DFT results

Calculations on Zn₂LaMg₂ (#139) ((110) in-plane biaxial strain of -2%) with HSE06 hybrid DFT yield a mean atomic volume of 22.8 Å³/atom.
With r2SCAN meta-GGA, we obtain for AgCNS (#58) ((001) in-plane biaxial strain of -1.5%) a total energy per atom referenced to zero strain of 0.893 meV atom⁻¹ and a direction-averaged in-plane stress σip (positive for tension) of -0.475 GPa.
Calculations on ScLiSTe (#9) with r²SCAN+D3(BJ)-ATM (remark: doubtful) yield a hole effective mass mh* harmonically averaged over directions of 2.737 m₀.
Calculations on tetraphosphorus triselenide (P₄Se₃) (#62) with r²SCAN+D3(BJ) yield a crystal density of 3.231 g/cm³, a mean nearest-neighbour distance of 2.240 Å, an a of 9.351 Å, a unit-cell parameter b of 7.676 Å, a c lattice constant of 10.33 Å and an average distance from the P site to its 3 nearest neighbors of 2.241 Å.
Calculations on AlInAsSb (#25) ((100)-plane biaxial strain: -3.6%, cell clamped out of plane) with GW (G₀W₀@HSE06) yield a theoretical Eg^dir of 1.401 eV.
Calculations on TiV3C2P2 (P3m1) with vdW-DF-cx yield an enthalpy of formation of -0.91 eV atom⁻¹.
Calculations on AgAuMg₆ (#139) with HISS+SOC yield a mean atomic volume of 20.1 Å³/atom.
With mBEEF, we obtain for Hf₃As₄ (#220) a near-Fermi-level density of states (DOS, window half-width ≈ 0.4 eV) of 0.181 states/eV per atom.
With RPA@r²SCAN, we obtain for CuSiAsO (#160) an enthalpy of formation of -0.73 eV atom⁻¹.
With WC, we obtain for Al₂Hf₄CF (#164) (lattice fixed to that of Hf₄Al₂CN) a near-Fermi-level density of states (DOS, window half-width ≈ 0.2 eV) of 0.385 states/eV per atom.
Calculations on CuNiPdSi (#119) (lattice fixed to that of PdNiCuGa) with r2SCAN meta-GGA yield a mean ρ0 × λ over crystal directions of 7.989 10⁻¹⁶ Ω m², a ρλ perpendicular to the c-axis of 9.281 10⁻¹⁶ Ω m² and a c-axis resistivity–mean free path product of 6.248 10⁻¹⁶ Ω m².
With DFT (PBEsol), we obtain for TiBaN₂ (#129) (remark: doubtful) an orientationally averaged electronic relative permittivity εr,∞ of 9.314, an average lattice thermal conductivity at room temperature of 8.825 W/mK, a phonon thermal conductivity κph in the plane normal to c at room temperature of 9.948 W/mK, a κph ∥ c at room temperature of 6.581 W/mK, an average κL at room temperature (isotopically pure) of 8.889 W/mK and a zero-frequency electronic refractive index (directional average) of 3.052.
Calculations on Ga₂CuTa (#123) with WC yield a near-Fermi-level density of states (DOS, window half-width ≈ 0.2 eV) of 0.222 states/eV per atom and an average Fermi velocity of 7.513 10⁵ m/s.
With AM05, we obtain for Al4Se3S2 (C2/m) a near-Fermi-level density of states (DOS, window half-width ≈ 0.2 eV) of 0.235 states/eV per atom.
With r2SCAN meta-GGA, we obtain for NiAs-type baria (#194) ((11-20) in-plane biaxial strain of -1%) a mean atomic volume of 20.3 Å³/atom.
With r2SCAN meta-GGA, we obtain for Cd₂SSe (#186) a mean atomic volume of 27.1 Å³/atom.
With r2SCAN meta-GGA, we obtain for AlBN₂ (#160) (at a pressure of 3 GPa) an a of 2.841 Å, a c lattice constant of 13.93 Å, a crystal density of 3.368 g/cm³, a mean nearest-neighbour distance of 1.638 Å, a minimum first-shell coordination distance d_min of Al of 1.794 Å and a longest Al bond length in the first coordination shell of 1.866 Å.
Calculations on TaW5 (P-1) with r2SCAN meta-GGA yield an a of 3.182 Å, a unit-cell parameter b of 5.288 Å, a c lattice constant of 6.382 Å, a crystal density of 18.81 g/cm³, a mean nearest-neighbour distance of 2.743 Å and a Ta–neighbour distance averaged over the 8 closest atoms of 2.779 Å.
Calculations on CdZnHg2SeTe3 (Cm) with N12 yield a bulk modulus B of 41 GPa.
Calculations on Cu₃Ni₂Zn (#191) (lattice fixed to that of MgNi₂Cu₃) with WC yield a near-Fermi-level density of states (DOS, window half-width ≈ 0.2 eV) of 0.526 states/eV per atom and a highest spin magnetic moment among all atomic sites of 0.000 μ_B.
Calculations on Hg₂Mg₂S₃Se (#160) ((11-20) in-plane biaxial strain of -1%) with r2SCAN meta-GGA yield a lowest zone-center optical phonon frequency (negative if imaginary) of 19.37 cm^-1.
Calculations on LiC₂O₂ (#12) ((010) in-plane biaxial strain of +2%) with HSE06 hybrid DFT (remark: without LO-TO splitting) yield a highest phonon wavenumber at q = 0 (without LO–TO splitting) of 1890 cm^-1.
With DFT-LDA, we obtain for LiIBr₂ (#166) (remark: without LO-TO splitting) a highest phonon wavenumber at q = 0 (without LO–TO splitting) of 245 cm^-1.
With SCAN+rVV10, we obtain for TlKS₂ (#187) an electron band mass of 0.33 m₀.